DFT results

| Formula | Case | Theory | Remark | Result |
|---|---|---|---|---|
| hydroxylated bixbyite In2O3(111), with 3.4 bridging OH per nm² | surface In atom (bonded to 5 O; 1.3 Å below the adsorbate-free surface's top heavy atom) beside reacted SiMe3Cl (split into C3H9Si (on O) and Cl (on In)), coverage 0.56 per nm² | HSE06 ΔSCF on r2SCAN+rVV10 geometries | its lab check passed, but had no case like this; its calibration, in a metal, may not carry over; other products may be lower | EB(In 3d5/2) (adsorbate-free surface E_vac = 0, calibrated to one experimental line) 448.53 eV |
| a-HfO₂/a-InGa₃Zn₂O₈ stack | O atom (bonded to 2 Ga at 1.86 to 1.93 Å and 1 Hf at 2.09 Å; 2.9 Å from the defect's centre; 0.7 Å into the amorphous InGa3Zn2O8 from the interface) at a Ga vacancy with added 2 H (charge -1; 2.9 Å into the amorphous InGa3Zn2O8 from the interface) in a stack | PBEsol ΔSCF on HSE06 geometries | atoms' shifts narrowly missed their lab check; one small model of the interface; includes a wider rearrangement of the stack | O 1s core-electron binding energy shift (ΔCEBE), zeroed at the interior average of the amorphous InGa₃Zn₂O₈ film without the defect -0.05 eV; initial-state contribution to the O 1s core-level shift relative to the mean line position inside defect-free amorphous InGa₃Zn₂O₈ -0.21 eV; O 1s binding energy shift arising from final-state effects, relative to the average line inside the amorphous InGa₃Zn₂O₈ in the absence of the defect 0.16 eV |